amorphous In-Ga-Zn oxide (In:Ga:Zn = 1:4:1), O atom (bonded to 1 In and 2 Ga; 3.65 Å from the defect) at interstitial H (charge -1; as a hydroxyl; nearest metals Ga at 2.4 Å, Zn at 2.6 Å, In at 2.8 Å, In at 2.9 Å and Ga at 3.2 Å) by r2SCAN (remark: such values missed their lab check; a learned potential made the glass; metals trap two of the electrons, and in HSE06 such forms are almost never as stable as charge +1) => C_Q (e²qQ/h) of ¹⁷O 4.63 MHz, quadrupolar asymmetry parameter ηQ 0.33
Si(110):H with one Si–H bond per top-layer atom, reaction AsH3 → AsH2* + H* (opening one of the surface's Si-Si bonds), 1.25 nm² slab cell, gas phase at 10 Pa by transition-state theory on r2SCAN+rVV10 (remark: this method missed its lab check on sticking probabilities; the product can fall back, so it assumes a further step that takes 1 s; with estimated vibrations) => log10 of the net rate per site in s⁻¹ at 150 °C, ignoring competing reactions -23.0, log10 of the net rate per site in s⁻¹ at 250 °C, ignoring competing reactions -18.3, log10 of the net rate per site in s⁻¹ at 350 °C, ignoring competing reactions -15.1, log10 of the net rate per site in s⁻¹ at 450 °C, ignoring competing reactions -13.5
gas-phase dissociation Ir(EtCp)(CO)2⁺ → Ir(EtCp)(CO) + CO⁺ by ωB97M-V//ωB97X-D3(BJ) (remark: not checked against measurements; a ground state's spin is unsure) => energy change on dissociation at 0 K 9.87 eV
cleavage of nitrogen from surface-bound HCN, with CH and N both staying adsorbed, on θ-CuAl₂(001) terminated by aluminum by harmonic transition-state theory on r2SCAN+rVV10//rev-vdW-DF2 (remark: the same calculation in rev-vdW-DF2 missed its lab check on barriers; the surface itself rearranges) => log10 of the forward rate coefficient in s⁻¹ at 200 °C 3.4, log10 of the forward rate coefficient in s⁻¹ at 300 °C 5.1, log10 of the forward rate coefficient in s⁻¹ at 400 °C 6.4
w-Al₀.₇₅Sc₀.₂₅N with Ca at 6.25% of the metal sites and charge-balancing vacancies at 2.08% of the N sites, zero external stress, random alloy modelled by one Al₃₃Sc₁₂Ca₃N₄₇ SQS, no domain walls by PBEsol (remark: not checked against measurements) => 33 component of the piezoelectric stress tensor e 2.67 C m⁻², 31 component of the piezoelectric stress tensor e -0.66 C m⁻², 15 component of the piezoelectric stress tensor e -0.35 C m⁻², effective thin-film piezoelectric coefficient e31,f -2.26 C m⁻²
loss of one H atom from adsorbed CH₂NH to the surface, forming CHNH* and H*, on Si-terminated MoSi₂(112) in the tetragonal phase by r2SCAN+rVV10//rev-vdW-DF2 (remark: the same calculation in rev-vdW-DF2 missed its lab check) => barrier height from the adsorbed reactant to the transition state 1.27 eV, transition-state energy referenced to the vapour-phase reactant -0.70 eV
B-doped AlN in the planar-constrained layered hexagonal phase (25% overall cation substitution, dopants only in every other (0001) plane), no external stress, supercell composition Al₃₆B₁₂N₄₈ by r2SCAN+rVV10 => average Bader charge of Al 2.52 e, average Bader charge of B 2.26 e, average Bader charge of N -2.45 e
dissociation of adsorbed SiBrCH₃ into SiCH₃* and Br* on Si-terminated TaSi₂(101̄2) by optB88-vdW//rev-vdW-DF2 (remark: the same calculation in rev-vdW-DF2 missed its lab check) => barrier height from the adsorbed reactant to the transition state 0.19 eV
Hf [P63/mmc], dissolved Cu by RPBE on r2SCAN geometries (remark: the same calculation in r2SCAN missed its lab check; this route is in doubt) => equilibrium interstitial diffusion activation energy Q, measured from its lowest-energy site 2.11 eV
amorphous SiO2 with 4.1 Si-CH3 per nm², reacted atomic O (turned into CH3O (with CH3 from the slab, on Si)), coverage 0.69 per nm² by r2SCAN on r2SCAN+rVV10 geometries (remark: one small patch, and a learned potential made the glass; other products may be lower) => vacuum level with the adsorbate relative to that of the adsorbate-free surface 0.16 eV
amorphous In-Ga-Zn oxide (In:Ga:Zn = 1:1:2), Zn atom (bonded to 4 O; 3.22 Å from the defect) at an O vacancy holding one H (charge -1; as H on metal; the missing O was bonded to 1 In, 1 Ga and 2 Zn; nearest metals In at 1.7 Å, In at 2.1 Å, Zn at 2.2 Å, Ga at 2.7 Å and Zn at 3.2 Å) by LAK on r2SCAN geometries (remark: such values missed their lab check; a learned potential made the glass; metals trap two of the electrons, and in HSE06 such forms are almost never as stable as charge +1; includes a lasting rearrangement of the glass) => ⁶⁷Zn quadrupole coupling constant (C_Q) 14.1 MHz
gas-phase dissociative electron attachment e⁻ + Cu(acac)(PH3) → Cu(acac)⁻ + PH3, acac: acetylacetonato by r2SCAN-D4//ωB97X-D3(BJ) (remark: not checked against measurements) => thermochemical reaction threshold ΔE(0 K) 1.16 eV
polar orthorhombic (Pca21) HfO2 with Y on 18.8% of the cation sites and compensating vacancies on 4.69% of the O sites, stress-free, one quasi-random Hf26Y6O61 cell by HSE06 (remark: not checked against measurements; the polar phase is strongly distorted) => unit-cell parameter a 5.219 Å, b lattice parameter 5.108 Å, lattice parameter c 5.132 Å
amorphous Al2O3 with 7.2 OH per nm², reaction PH3 → PH2* + H*, 1.11 nm² cell, gas at 10 Pa by transition-state theory on rev-vdW-DF2//r2SCAN+rVV10 (remark: this method missed its lab check on sticking probabilities; includes a surface proton's move; one patch of a glass that a learned potential made; the product can fall back, so it assumes a further step that takes 1 s; the slab has a lower form; with estimated vibrations) => log10 of the net rate per site in s⁻¹ at 150 °C, ignoring competing reactions -27.7, log10 of the net rate per site in s⁻¹ at 250 °C, ignoring competing reactions -24.5, log10 of the net rate per site in s⁻¹ at 350 °C, ignoring competing reactions -22.2, log10 of the net rate per site in s⁻¹ at 450 °C, ignoring competing reactions -20.6
amorphous oxide of In and Ga in the atomic ratio 1:1, In atom (bonded to 6 O at 2.13 to 2.32 Å), sample 4, generated by quenching, no defect introduced by LAK on r2SCAN geometries (remark: such values missed their lab check, which had only other elements; a learned potential made the glass) => ¹¹⁵In NQCC (C_Q) -201 MHz
gaseous NbBr4, name: niobium tetrabromide by ωB97M-V//ωB97X-D3(BJ) => Nb 4d contribution to the orbital occupied by the extra electron at the optimized anion geometry 69 %, Br 4p contribution to the orbital occupied by the extra electron at the optimized anion geometry 26 %, fraction of the relaxed anion's excess-electron orbital outside the occupied free-atom shells 5 %, root-mean-square radius of the excess electron's orbital at the optimized anion geometry 1.7 Å
one Hf dopant at a first-layer Cu lattice site of the Cu(110) slab by rev-vdW-DF2 (remark: this method missed its lab check on pure metals) => formation energy of substitutional Hf on the Cu site (referenced to the elemental solids) 0.48 eV, segregation energy ΔE_seg referenced to a like site 3.7 Å beneath the surface (negative values favour this site) 0.18 eV
clean RuAl(110) surface, C atom (bonded to N and 2 C; C-N 1.35 Å, C-C 1.41 to 1.43 Å) of intact adsorbed benzotriazole, coverage = 1.00/nm2 by r2SCAN on r2SCAN+rVV10 geometries => ground-state partial charge on C from Bader analysis 0.35 e, Q_Bader of C (final state, incl. core-hole charge) -0.80 e, ΔN_Bader of the adsorbate (core-hole state minus ground state, overestimates charge transfer) 0.85
CrB-type yttrium monosilicide [Cmcm, #63], single-crystalline, (110) top surface, in-plane current with I ⟂ [001], specularity parameter p = 0 at all surfaces by r2SCAN + a Boltzmann size-effect model (remark: not checked against measurements; its bulk resistivity comes from a calculation that missed its lab check) => electrical resistivity at T = 295 K for a square cross-section interconnect line with 5 nm width 136 μΩ cm, electrical resistivity at T = 295 K for a square cross-section interconnect line with 10 nm width 87.8 μΩ cm, electrical resistivity at T = 295 K for a square cross-section interconnect line with 20 nm width 64.0 μΩ cm
zinc blende Al0.75Sc0.25N with La on 4.17% of the cation sites, stress-free, one quasi-random Al34Sc12La2N48 cell by LDA (remark: not checked against measurements) => unit-cell parameter a 4.504 Å
pentamagnesium digallide [Ibam, #72], after r2SCAN structural relaxation, unit cell with c < a < b by HSE06 => Sharvin conductance per unit area through the (001) plane 0.452 ×10¹⁵ S/m², Sharvin conductance per unit area through the (100) plane 0.441 ×10¹⁵ S/m², Sharvin conductance per unit area through the (010) plane 0.485 ×10¹⁵ S/m², Sharvin conductance per unit area through the (110) plane 0.465 ×10¹⁵ S/m², Sharvin conductance per unit area through the (101) plane 0.460 ×10¹⁵ S/m², Sharvin conductance per unit area through the (011) plane 0.456 ×10¹⁵ S/m²
reaction Ru(acac)* + H* → Ru* + Hacac* on Ru(10-15), Hacac: acetylacetone (enol), acac: acetylacetonate by rev-vdW-DF2 (remark: the saddle is only one stage's, and another may be higher; DFT didn't follow the whole path) => Ru–O distance in the transition state, breaking bond 2.23 Å, dTS(O-H), forming bond 1.36 Å, rigid-slab imaginary frequency at the first-order saddle point, given as a positive number 1309 cm^-1, net adsorbate charge at the transition state from Bader analysis -0.59 e, ZPE(TS) − ZPE(reactant state) -0.08 eV
CH₃O* → HCHO* + H* on Mo(110) by r2SCAN+rVV10//rev-vdW-DF2 (remark: the same calculation in rev-vdW-DF2 missed its lab check) => barrier height from the adsorbed reactant to the transition state 0.88 eV
reaction Sc(CH3NC(CH3)NCH2)(Me-amd)2* → Sc(Me-amd)2* + CH3NC(CH3)NCH2* on Sc/Si-terminated ScSi(010) (axes c < a < b), Me-amd: N,N'-dimethylacetamidinate by RPBE//rev-vdW-DF2 (remark: this method puts whole depositions too far uphill; the program warned about an electronic state) => reaction energy with each species adsorbed separately -0.52 eV